Ni$_2$MgSi$_3$ in #139; PET-OMat-S (machine-learned potential); energy of formation: -0.32 eV/atom